Computed values

Task: estimate the BEEF-vdW result for 3R-InSe (-3% biaxial strain in the (0001) plane, other dimensions held).
Answer: theoretical energy band gap 0.89 eV
In experiments on unstrained InSe (γ, R3m), the band gap is 1.25 eV (single crystal, 298 K, PL peak energy, exfoliated multilayer flake about 20 nm thick, photoluminescence).

Q: What does GW (G₀W₀@PBEsol) give for GaAl2As2Sb [#119]?
A: The theoretical energy band gap is 1.66 eV.

Q: What does HSE06 hybrid DFT give for CaSc2Te3 [P-3m1]?
A: The theoretical energy band gap is 0.00 eV.

Task: estimate the HSE06 hybrid DFT result for Pb2Sn2Se2STe [#8].
Answer: theoretical energy band gap 0.54 eV